Calculated properties

N_Se in free-standing monolayer 2H-WSe2 | r2SCAN+rVV10 | lowest-energy charge state for a mid-gap Fermi level: -1 e